Computed values

## K2Y2TeS6 (C2/m)
r2SCAN+rVV10 results
density of states effective mass for electrons: 4.2 m0
effective conduction band density of states (300 K): 2.2e+20 cm^-3
energy distance from the lowest conduction band to the next: 0.07 eV
mh*: 1.7 m0
density of states effective mass of holes: 4.9 m0
VB effective density of states at 300 K: 2.8e+20 cm^-3